Relaxed structures from a DFT study of Nb on B's site in Al7BN8 (Cm)

They can include metastable forms and reference structures, such as a clean host or a free molecule. Learned potentials proposed many of the starting structures, and made any amorphous part.

A periodic cell (Al105B14N120Nb, charge -2, atomic moments summing to 1.5 μB), relaxed in r2SCAN with forces of up to 0.13 eV/Å left:
240
Lattice="9.7746 -9.1373 5.2844 -9.7746 -9.1373 -5.2844 4.8652 -9.1373 -10.5552" pbc="T T T"
N -1.705 -20.079 -13.317
N -1.706 -16.471 -13.318
Al -4.948 -16.758 -13.175
Al 0.052 -22.883 -13.133
Al 0.052 -13.668 -13.133
N 0.843 -21.364 -12.279
Nb -2.123 -18.275 -12.326
N 0.509 -18.275 -12.283
N -4.249 -15.232 -12.293
N 0.843 -15.186 -12.279
Al -2.418 -15.107 -12.29
N 2.978 -21.346 -10.675
N 2.978 -15.204 -10.675
N -1.898 -12.172 -10.686
Al -4.916 -15.227 -10.576
N -1.77 -15.241 -10.551
N 3.112 -24.419 -10.509
Al 0.117 -21.329 -10.536
N 3.086 -18.275 -10.545
Al 0.117 -15.221 -10.536
Al 0.013 -12.16 -10.549
N 3.112 -12.132 -10.509
Al 4.789 -9.138 -10.493
Al 0.04 -18.275 -10.447
N -1.812 -18.275 -10.243
N -4.267 -13.73 -9.654
Al -2.388 -13.724 -9.657
N 5.507 -25.89 -9.647
Al 2.483 -22.917 -9.63
N 5.491 -22.821 -9.638
N 0.643 -19.809 -9.617
Al 2.51 -19.791 -9.636
N 5.468 -19.818 -9.642
Al 2.51 -16.759 -9.637
N -4.301 -16.72 -9.635
N 0.643 -16.742 -9.618
N 5.468 -16.732 -9.643
N 0.596 -13.678 -9.634
N 5.491 -13.73 -9.639
Al 2.483 -13.633 -9.629
N 0.622 -10.673 -9.638
N 5.507 -10.66 -9.647
Al 2.546 -10.534 -9.56
Al -2.427 -16.672 -9.546
Al 4.931 -22.85 -7.859
Al 4.952 -19.783 -7.854
Al 9.824 -19.804 -7.873
Al 4.952 -16.768 -7.854
Al 9.824 -16.748 -7.872
Al -4.811 -13.695 -7.879
Al 0.062 -13.73 -7.853
Al 4.931 -13.7 -7.86
Al -4.802 -10.669 -7.872
Al 0.114 -10.654 -7.86
Al 4.827 -10.655 -7.891
N 3.027 -22.887 -7.798
N 7.911 -22.626 -7.8
N 7.907 -19.906 -7.815
Al 0.065 -19.816 -7.846
N 3.038 -19.653 -7.793
N 3.038 -16.897 -7.794
Al 0.065 -16.734 -7.847
N 7.907 -16.645 -7.815
N 7.911 -13.925 -7.8
N -1.853 -13.834 -7.81
N 3.028 -13.663 -7.798
N -6.721 -10.78 -7.808
N -1.829 -10.534 -7.806
N -1.855 -16.584 -7.744
N 2.964 -11.012 -7.697
N 2.964 -7.263 -7.697
Al 2.584 -9.137 -7.169
N 10.556 -18.276 -7.065
N 0.652 -21.312 -6.977
Al 2.493 -21.289 -6.973
N 5.7 -21.311 -7.019
B 7.34 -21.295 -7.017
N 10.422 -21.302 -6.993
N 0.811 -18.275 -7.016
B 2.459 -18.275 -7.005
N 5.544 -18.275 -6.994
Al 7.387 -18.275 -6.982
Al 2.494 -15.261 -6.973
B 7.34 -15.256 -7.017
N -4.077 -15.225 -7.022
B -2.43 -15.225 -6.986
N 0.652 -15.238 -6.977
N 5.7 -15.24 -7.019
N 10.423 -15.249 -6.994
Al 7.357 -12.307 -7.006
B -7.305 -12.211 -7.013
N -4.211 -12.187 -7.018
Al -2.368 -12.181 -6.993
N 0.781 -12.226 -6.995
B 2.434 -12.24 -6.974
N 5.526 -12.181 -7.008
N -4.048 -9.137 -7.032
B -2.403 -9.137 -7.016
N 0.696 -9.137 -7.016
N 5.495 -9.137 -7
N 12.7 -18.275 -5.627
N -6.765 -12.226 -5.479
N 2.986 -18.275 -5.4
N -1.914 -15.214 -5.399
N 7.876 -15.241 -5.402
N -1.86 -9.138 -5.427
Al 5.017 -21.316 -5.261
Al 0.122 -18.275 -5.253
Al 4.889 -18.275 -5.277
N 8.034 -18.275 -5.266
Al 9.934 -18.275 -5.27
Al 9.787 -15.253 -5.265
Al -0.014 -15.236 -5.265
Al 5.017 -15.233 -5.261
Al -4.87 -12.186 -5.304
N -1.75 -12.201 -5.257
Al 0.124 -12.203 -5.251
N 2.963 -12.225 -5.349
Al 4.859 -12.186 -5.292
N 8.005 -12.172 -5.266
Al -4.732 -9.138 -5.274
Al 0.044 -9.137 -5.311
N 3.077 -9.137 -5.295
Al 0.123 -6.072 -5.251
N 2.962 -6.049 -5.35
N 3.137 -21.305 -5.247
N 3.137 -15.244 -5.247
N -6.618 -9.138 -5.244
Al 4.938 -9.137 -5.248
Al -7.279 -10.709 -4.473
Al -7.28 -7.567 -4.473
N 0.62 -19.816 -4.356
Al 2.498 -19.819 -4.359
N 5.514 -19.771 -4.363
Al 7.404 -19.759 -4.365
Al -2.398 -16.773 -4.393
N 5.513 -16.779 -4.363
Al 7.404 -16.791 -4.365
N 0.62 -16.734 -4.355
Al 2.498 -16.731 -4.36
N 10.397 -16.739 -4.354
Al 2.487 -13.756 -4.355
N -4.282 -13.68 -4.358
Al -2.395 -13.677 -4.352
N 5.507 -13.682 -4.37
Al 7.387 -13.689 -4.373
N 10.371 -13.735 -4.35
N -4.202 -10.687 -4.415
Al -2.339 -10.683 -4.4
N 5.473 -10.692 -4.351
N 0.592 -10.645 -4.358
Al 2.476 -10.629 -4.4
N -4.203 -7.589 -4.416
Al -2.339 -7.592 -4.4
N 0.592 -7.63 -4.358
Al 2.476 -7.645 -4.4
Al 2.486 -4.519 -4.355
Al 12.32 -16.879 -4.276
N 0.605 -13.748 -4.345
Al 7.348 -10.74 -4.263
N 0.604 -4.528 -4.345
N -1.84 -16.853 -2.593
Al 0.072 -16.773 -2.572
Al 9.888 -16.757 -2.576
Al 4.972 -16.743 -2.587
Al 0.069 -13.705 -2.573
Al 4.963 -13.717 -2.594
Al 9.837 -13.682 -2.569
Al -4.715 -10.755 -2.649
Al 0.058 -10.668 -2.583
Al 4.931 -10.651 -2.581
Al 0.057 -7.607 -2.583
Al 4.931 -7.622 -2.58
Al -4.716 -7.521 -2.649
Al 0.069 -4.57 -2.573
N 7.946 -16.878 -2.521
N 3.053 -16.632 -2.523
N 3.044 -13.826 -2.532
N -1.842 -13.594 -2.507
N 7.921 -13.578 -2.526
N -1.869 -10.775 -2.524
N 7.919 -10.828 -2.461
N 3.021 -10.527 -2.532
N 3.021 -7.748 -2.533
N -1.869 -7.501 -2.524
N -1.843 -4.681 -2.507
N 3.044 -4.449 -2.532
N 0.66 -18.275 -1.688
Al 2.497 -18.275 -1.698
Al -2.375 -15.269 -1.685
N 0.827 -15.227 -1.739
B 2.47 -15.202 -1.729
N 5.563 -15.225 -1.734
Al 7.406 -15.231 -1.709
N 10.556 -15.186 -1.71
B 12.208 -15.172 -1.69
B -2.417 -12.23 -1.7
N 0.653 -12.181 -1.723
Al 2.494 -12.179 -1.721
N 5.697 -12.186 -1.738
B 7.344 -12.187 -1.701
Al -2.437 -9.137 -1.712
N 0.809 -9.137 -1.742
B 2.444 -9.138 -1.735
N 5.538 -9.137 -1.727
Al 7.38 -9.138 -1.703
N 0.653 -6.094 -1.723
Al 2.494 -6.097 -1.721
B -2.417 -6.045 -1.7
Al -2.375 -3.007 -1.684
N 0.827 -3.048 -1.739
N 3.009 -15.188 -0.194
N 7.86 -12.199 -0.115
N 2.975 -9.138 -0.133
Al 0.111 -15.233 0.019
Al 4.905 -15.227 -0.02
N 8.024 -15.21 0.028
Al 0.004 -12.194 -0.002
N 3.13 -12.172 0.008
Al 5.007 -12.188 0.013
Al 9.761 -12.177 0.019
Al 0.11 -9.138 0.007
Al 4.876 -9.138 -0.009
N 8.019 -9.137 0.015
Al 0.004 -6.082 -0.002
N 3.13 -6.104 0.008
Al 5.007 -6.087 0.013
Al 0.112 -3.042 0.019
Al 2.503 -13.666 0.899
N 5.492 -13.733 0.927
Al 7.379 -13.735 0.932
Al 2.489 -10.685 0.902
N 5.493 -10.639 0.899
Al 7.377 -10.639 0.892
Al 2.489 -7.59 0.902
N 5.492 -7.636 0.899
Al 2.503 -4.61 0.899
N 7.935 -10.56 2.692
Al 9.846 -10.64 2.712
B 7.348 -9.138 3.484

A periodic cell (Al105B14N120Nb, charge -3, atomic moments summing to 2 μB), relaxed in r2SCAN:
240
Lattice="9.7746 -9.1373 5.2844 -9.7746 -9.1373 -5.2844 4.8652 -9.1373 -10.5552" pbc="T T T"
Al -4.905 -18.268 -15.836
N -1.684 -20.171 -13.309
N -1.673 -16.356 -13.33
Al -4.872 -16.718 -13.151
Al 0.034 -22.874 -13.14
Al 0.047 -13.68 -13.138
Nb -2.16 -18.264 -12.414
N 0.848 -21.364 -12.277
N 0.494 -18.273 -12.289
N -4.25 -15.214 -12.265
N 0.858 -15.186 -12.277
Al -2.411 -15.077 -12.262
N 2.989 -21.329 -10.682
N 2.996 -15.22 -10.684
N -1.912 -12.165 -10.676
N 3.081 -18.279 -10.552
Al -0.019 -12.176 -10.562
N 3.118 -24.36 -10.547
Al 0.097 -21.323 -10.538
Al 0.007 -18.275 -10.452
Al -4.937 -15.23 -10.53
N -1.771 -15.229 -10.526
Al 0.11 -15.226 -10.539
N 3.111 -12.182 -10.544
N -1.82 -18.281 -10.214
Al 2.468 -22.873 -9.656
N 5.469 -16.736 -9.659
N -4.272 -13.716 -9.653
Al 2.484 -13.674 -9.656
N 5.488 -13.724 -9.658
Al 2.473 -10.691 -9.653
N 5.478 -25.897 -9.649
N 5.499 -22.827 -9.634
N 0.633 -19.805 -9.62
Al 2.495 -19.786 -9.641
N 5.466 -19.824 -9.633
Al 2.504 -16.767 -9.65
N -4.292 -16.732 -9.631
N 0.641 -16.742 -9.623
Al -2.402 -13.72 -9.635
N 0.602 -13.676 -9.643
N 0.596 -10.682 -9.647
N 5.465 -10.64 -9.646
Al -2.421 -16.686 -9.535
Al 4.932 -22.848 -7.858
Al 4.938 -19.784 -7.851
Al 9.822 -19.798 -7.855
Al 4.944 -16.768 -7.874
Al 0.066 -16.728 -7.85
N 7.902 -16.666 -7.85
Al 9.814 -16.744 -7.86
Al -4.88 -13.741 -7.887
Al 0.067 -13.714 -7.86
Al 4.94 -13.704 -7.881
Al -4.828 -10.683 -7.872
Al 4.902 -10.689 -7.868
Al 0.068 -10.644 -7.862
N 3.026 -22.947 -7.837
N 7.907 -22.6 -7.782
N 7.907 -19.896 -7.791
Al 0.052 -19.822 -7.846
N 3.027 -19.673 -7.797
N 3.032 -16.881 -7.81
N 7.896 -13.941 -7.84
N -1.839 -13.833 -7.799
N 3.026 -13.589 -7.82
N 2.993 -10.817 -7.81
N -6.741 -10.747 -7.84
N -1.845 -10.58 -7.807
N 2.997 -7.464 -7.837
N -1.846 -16.568 -7.723
B 7.337 -15.258 -7.066
N 5.672 -15.241 -7.053
N 0.642 -21.337 -6.994
Al 2.48 -21.336 -6.984
N 5.689 -21.307 -7.019
B 7.339 -21.288 -7.014
N 10.424 -21.307 -6.995
N 0.809 -18.273 -7.02
B 2.446 -18.28 -7.004
N 5.529 -18.271 -7
Al 7.368 -18.259 -6.976
N 10.577 -18.272 -7.014
N -4.044 -15.221 -6.994
B -2.426 -15.231 -6.972
N 0.662 -15.22 -6.987
Al 2.503 -15.229 -6.992
N 10.409 -15.24 -6.986
Al 7.373 -12.347 -6.98
B -7.321 -12.168 -7.017
N -4.244 -12.212 -7.025
Al -2.404 -12.204 -6.992
N 0.812 -12.185 -7.02
B 2.437 -12.17 -7.014
N 5.531 -12.2 -7.003
N -4.06 -9.162 -7.035
B -2.417 -9.167 -7.01
N 0.673 -9.129 -7.014
Al 2.525 -9.123 -6.98
N 5.404 -9.138 -7.002
N 7.831 -15.246 -5.537
N -6.81 -12.166 -5.471
N 2.949 -6.093 -5.503
N 2.978 -18.275 -5.416
N 12.74 -18.273 -5.401
N -1.899 -15.214 -5.363
N 2.975 -12.176 -5.411
N -1.862 -9.163 -5.402
N 3.127 -21.337 -5.261
Al 5.004 -21.316 -5.262
Al 0.116 -18.272 -5.261
Al 4.885 -18.267 -5.278
Al 9.874 -18.273 -5.259
Al -0.004 -15.223 -5.272
N 3.142 -15.226 -5.271
Al 5.031 -15.23 -5.274
Al 9.712 -15.232 -5.257
Al -4.91 -12.174 -5.309
N -1.743 -12.203 -5.267
Al 0.128 -12.191 -5.266
Al 4.883 -12.188 -5.278
N -6.6 -9.131 -5.314
Al -4.73 -9.144 -5.283
Al 0.029 -9.135 -5.292
Al 0.136 -6.085 -5.277
N 8.002 -18.251 -5.247
N 7.992 -12.21 -5.233
N 3.073 -9.12 -5.215
Al 4.947 -9.139 -5.221
N 0.608 -19.816 -4.368
Al 2.493 -19.837 -4.38
N 5.493 -19.769 -4.366
Al 7.375 -19.75 -4.358
Al -2.398 -16.773 -4.361
N 5.506 -16.773 -4.368
N 0.618 -16.726 -4.366
Al 2.503 -16.717 -4.381
N 10.37 -16.737 -4.373
Al 12.241 -16.715 -4.377
N -4.291 -13.669 -4.361
Al -2.405 -13.667 -4.361
N 0.628 -13.729 -4.362
Al 2.51 -13.732 -4.38
N 5.504 -13.687 -4.364
N 10.37 -13.725 -4.366
N -4.206 -10.692 -4.417
Al -2.35 -10.694 -4.396
Al -7.278 -10.627 -4.406
N 0.596 -10.648 -4.354
Al 2.479 -10.629 -4.353
Al -7.269 -7.629 -4.421
N -4.193 -7.596 -4.422
Al -2.335 -7.591 -4.424
N 0.601 -7.63 -4.358
Al 2.517 -4.587 -4.353
N 0.622 -4.546 -4.367
Al 7.409 -16.715 -4.327
Al 7.408 -13.763 -4.312
N 5.471 -10.697 -4.337
Al 2.501 -7.59 -4.324
Al 7.356 -10.744 -4.247
Al -4.728 -10.761 -2.652
Al -4.718 -7.512 -2.659
Al 0.077 -16.756 -2.586
Al 4.978 -16.748 -2.589
Al 9.807 -16.75 -2.594
N 3.05 -16.613 -2.553
Al 0.077 -13.698 -2.59
Al 4.977 -13.709 -2.583
Al 9.786 -13.715 -2.59
Al 0.049 -10.679 -2.578
Al 4.931 -10.639 -2.56
Al 0.068 -7.614 -2.583
Al 4.88 -7.574 -2.584
Al 0.092 -4.575 -2.594
N 7.907 -17.01 -2.464
N -1.843 -16.872 -2.523
N 3.048 -13.82 -2.544
N -1.836 -13.586 -2.526
N -1.875 -10.784 -2.522
N 3.021 -10.571 -2.514
N 2.981 -7.873 -2.458
N -1.866 -7.501 -2.532
N -1.831 -4.695 -2.533
N 2.989 -4.323 -2.497
N 7.889 -13.455 -2.438
N 7.912 -10.795 -2.429
N 0.822 -15.222 -1.754
Al 7.43 -15.233 -1.803
Al 2.541 -6.093 -1.809
N 0.792 -3.025 -1.751
N 0.667 -18.262 -1.719
Al 2.516 -18.256 -1.738
Al -2.392 -15.23 -1.709
B 2.478 -15.211 -1.74
N 5.568 -15.23 -1.739
N 10.579 -15.227 -1.749
B 12.202 -15.236 -1.749
B -2.421 -12.214 -1.705
N 0.654 -12.19 -1.718
Al 2.501 -12.198 -1.705
N 5.684 -12.164 -1.712
B 7.347 -12.155 -1.674
N 0.787 -9.163 -1.734
B 2.439 -9.168 -1.716
Al -2.45 -9.137 -1.72
N 5.523 -9.107 -1.722
Al 7.367 -9.114 -1.693
B -2.41 -6.059 -1.715
N 0.673 -6.096 -1.741
Al -2.373 -3.043 -1.719
N 2.989 -15.214 -0.206
N 7.861 -12.173 -0.056
N 2.97 -9.165 -0.108
Al 0.131 -15.223 0.007
Al 4.895 -15.243 -0.028
N 8.036 -15.221 -0.022
Al 0.012 -12.196 0.004
N 3.125 -12.185 0.031
Al 5.004 -12.184 0.031
Al 9.763 -12.191 0.011
Al 0.105 -9.148 0.008
Al 4.87 -9.131 -0.004
N 8.013 -9.125 0.038
Al 0.027 -6.085 -0.025
N 3.129 -6.097 -0.029
Al 5.004 -6.085 0.018
Al 0.127 -3.039 0.003
Al 7.383 -13.754 0.901
Al 2.515 -13.695 0.909
N 5.489 -13.744 0.924
Al 2.488 -10.694 0.924
N 5.492 -10.628 0.924
Al 7.376 -10.619 0.928
Al 2.492 -7.591 0.871
N 5.497 -7.633 0.921
Al 2.507 -4.588 0.863
Al 9.847 -10.634 2.698
N 7.927 -10.519 2.766
B 7.347 -9.137 3.566

A periodic cell (Al105B14N120Nb, charge -1, atomic moments summing to 2 μB), relaxed in r2SCAN:
240
Lattice="9.7746 -9.1373 5.2844 -9.7746 -9.1373 -5.2844 4.8652 -9.1373 -10.5552" pbc="T T T"
N -1.681 -20.181 -13.325
N -1.682 -16.37 -13.325
Al -4.871 -16.722 -13.15
Al 0.041 -22.871 -13.127
Al 0.041 -13.679 -13.126
Nb -2.163 -18.275 -12.408
N 0.851 -21.363 -12.269
N 0.486 -18.275 -12.278
N -4.246 -15.217 -12.274
N 0.851 -15.187 -12.269
Al -2.406 -15.081 -12.264
N 2.984 -21.33 -10.669
N 2.984 -15.22 -10.669
N -1.92 -12.174 -10.67
Al -4.908 -15.233 -10.559
Al -0.023 -12.178 -10.552
N 3.116 -24.36 -10.535
Al 0.108 -21.321 -10.53
Al 4.873 -21.328 -10.547
N 3.084 -18.275 -10.543
N -1.777 -15.231 -10.524
Al 0.108 -15.229 -10.53
Al 4.873 -15.223 -10.547
N 3.116 -12.19 -10.535
Al 4.866 -9.138 -10.547
Al -0.001 -18.275 -10.442
N -1.832 -18.275 -10.201
N 5.469 -25.904 -9.644
Al 2.476 -22.875 -9.641
N 5.49 -22.823 -9.632
N 0.632 -19.804 -9.611
Al 2.495 -19.781 -9.636
N 5.469 -19.818 -9.633
Al 2.495 -16.768 -9.636
N -4.306 -16.718 -9.614
N 0.632 -16.745 -9.611
N 5.469 -16.733 -9.633
N -4.284 -13.732 -9.641
Al -2.403 -13.725 -9.632
N 0.594 -13.678 -9.633
Al 2.477 -13.675 -9.641
N 5.49 -13.728 -9.632
N 0.598 -10.683 -9.638
Al 2.475 -10.699 -9.647
N 5.469 -10.647 -9.644
Al -2.422 -16.678 -9.527
Al 4.935 -22.847 -7.858
Al 4.938 -19.783 -7.85
Al -4.822 -13.696 -7.862
Al 0.059 -13.715 -7.853
Al 4.935 -13.704 -7.858
Al -4.82 -10.668 -7.866
Al 4.904 -10.69 -7.866
Al 0.076 -10.646 -7.856
N 3.022 -22.962 -7.802
N 7.9 -22.599 -7.78
N 7.906 -19.896 -7.797
Al 0.057 -19.823 -7.842
Al 9.821 -19.801 -7.847
N 3.025 -19.671 -7.794
N 3.025 -16.88 -7.794
Al 4.939 -16.768 -7.85
Al 0.056 -16.728 -7.842
N 7.906 -16.655 -7.797
Al 9.821 -16.749 -7.847
N 7.9 -13.951 -7.78
N -1.854 -13.822 -7.792
N 3.022 -13.589 -7.802
N -6.736 -10.788 -7.832
N 2.993 -10.821 -7.803
N -1.842 -10.534 -7.802
N 2.992 -7.454 -7.803
N -1.864 -16.57 -7.711
N 0.649 -21.33 -6.979
Al 2.488 -21.323 -6.98
N 5.685 -21.309 -7.015
B 7.334 -21.296 -7.018
N 10.418 -21.309 -6.984
N 0.799 -18.275 -7.012
B 2.44 -18.275 -6.997
N 5.528 -18.276 -6.987
Al 7.368 -18.276 -6.97
N 10.581 -18.275 -7.005
B 7.335 -15.255 -7.018
N -4.08 -15.223 -7
B -2.434 -15.232 -6.962
N 0.649 -15.221 -6.979
Al 2.488 -15.228 -6.98
N 5.685 -15.241 -7.015
N 10.418 -15.242 -6.984
Al 7.369 -12.332 -6.98
B -7.314 -12.2 -7.01
N -4.23 -12.183 -7.007
Al -2.389 -12.178 -6.982
N 0.805 -12.186 -7.01
B 2.431 -12.173 -7.007
N 5.529 -12.196 -6.99
N -4.047 -9.137 -7.035
B -2.42 -9.137 -7.014
N 0.679 -9.138 -6.998
Al 2.532 -9.138 -6.975
N 5.398 -9.138 -6.993
N -6.802 -12.198 -5.485
N 2.966 -18.275 -5.405
N 12.736 -18.275 -5.387
N -1.919 -15.213 -5.363
N 7.855 -15.24 -5.385
N 2.965 -12.178 -5.398
N -1.867 -9.137 -5.423
N 2.965 -6.097 -5.398
N 3.131 -21.324 -5.259
Al 5.008 -21.319 -5.256
Al 4.869 -18.275 -5.272
Al -0.018 -15.223 -5.266
N 3.131 -15.227 -5.259
Al 5.009 -15.231 -5.256
Al 9.751 -15.235 -5.268
Al -4.904 -12.168 -5.293
N -1.743 -12.191 -5.26
Al 0.126 -12.19 -5.255
Al 4.866 -12.18 -5.275
N -6.6 -9.138 -5.313
Al -4.731 -9.138 -5.276
Al 0.02 -9.138 -5.285
Al 0.125 -6.086 -5.255
Al 0.115 -18.276 -5.25
N 8.011 -18.275 -5.247
Al 9.886 -18.275 -5.25
N 7.998 -12.182 -5.24
N 3.072 -9.137 -5.212
Al 4.947 -9.137 -5.214
N 0.604 -19.825 -4.359
Al 2.486 -19.833 -4.374
N 5.493 -19.771 -4.358
Al 7.375 -19.765 -4.357
Al -2.398 -16.78 -4.354
N 5.494 -16.779 -4.359
Al 7.375 -16.786 -4.357
N 0.603 -16.726 -4.359
Al 2.486 -16.717 -4.374
N 10.372 -16.729 -4.353
Al 12.25 -16.713 -4.363
N -4.297 -13.668 -4.352
Al -2.408 -13.658 -4.354
N 0.613 -13.731 -4.355
Al 2.492 -13.735 -4.373
N 5.491 -13.68 -4.357
N -4.202 -10.683 -4.411
Al -2.349 -10.682 -4.395
Al -7.278 -10.64 -4.418
Al -7.278 -7.636 -4.419
N -4.202 -7.593 -4.411
Al -2.35 -7.594 -4.395
N 0.613 -4.545 -4.355
Al 2.492 -4.541 -4.372
Al 7.372 -13.688 -4.349
N 10.368 -13.735 -4.348
N 5.469 -10.695 -4.33
N 0.59 -10.642 -4.344
Al 2.469 -10.636 -4.346
N 0.589 -7.633 -4.344
Al 2.469 -7.638 -4.346
Al 7.352 -10.735 -4.242
Al 0.074 -16.764 -2.576
Al 9.85 -16.767 -2.571
Al 4.954 -16.743 -2.582
Al 0.074 -13.693 -2.581
Al 4.953 -13.715 -2.578
Al 9.833 -13.699 -2.568
Al -4.726 -10.76 -2.646
Al 0.048 -10.666 -2.567
Al 4.936 -10.653 -2.555
Al 0.048 -7.609 -2.567
Al 4.936 -7.621 -2.555
Al -4.726 -7.516 -2.647
Al 0.073 -4.582 -2.581
N -1.845 -16.879 -2.515
N 7.932 -16.878 -2.518
N 3.038 -16.625 -2.547
N 3.036 -13.81 -2.54
N -1.839 -13.583 -2.518
N 7.92 -13.591 -2.508
N -1.875 -10.77 -2.519
N 3.023 -10.532 -2.505
N 3.023 -7.743 -2.505
N -1.875 -7.505 -2.518
N -1.839 -4.692 -2.517
N 3.036 -4.465 -2.539
N 7.911 -10.843 -2.427
N 0.663 -18.275 -1.714
Al 2.508 -18.275 -1.732
Al -2.382 -15.231 -1.703
N 0.815 -15.223 -1.747
B 2.461 -15.212 -1.726
N 5.545 -15.229 -1.723
Al 7.385 -15.234 -1.698
N 10.579 -15.227 -1.726
B 12.206 -15.239 -1.723
B -2.423 -12.217 -1.698
N 0.651 -12.179 -1.714
Al 2.493 -12.182 -1.701
N 5.695 -12.189 -1.716
B 7.34 -12.181 -1.677
Al -2.458 -9.137 -1.704
N 0.81 -9.138 -1.73
B 2.444 -9.138 -1.708
N 5.538 -9.137 -1.705
Al 7.38 -9.138 -1.683
B -2.423 -6.058 -1.698
N 0.651 -6.096 -1.713
Al 2.493 -6.093 -1.7
N 0.815 -3.052 -1.747
Al -2.382 -3.044 -1.703
N 2.973 -15.215 -0.201
N 7.855 -12.2 -0.078
N 2.975 -9.138 -0.115
Al 0.131 -15.225 0.014
Al 4.871 -15.245 -0.009
N 8.031 -15.221 0.025
N 3.125 -12.182 0.028
Al 5.002 -12.188 0.034
Al 9.756 -12.19 0.019
Al 0.107 -9.138 0.018
Al 4.876 -9.138 0.011
N 8.012 -9.138 0.045
N 3.125 -6.094 0.028
Al 5.002 -6.088 0.034
Al 0.131 -3.05 0.014
Al 7.367 -13.754 0.931
Al 2.505 -13.689 0.911
N 5.477 -13.745 0.933
Al 2.489 -10.689 0.917
N 5.494 -10.637 0.93
Al 7.376 -10.633 0.931
Al 2.489 -7.587 0.917
N 5.494 -7.639 0.93
Al 2.505 -4.587 0.911
Al 9.849 -10.649 2.708
N 7.93 -10.534 2.769
B 7.347 -9.138 3.572
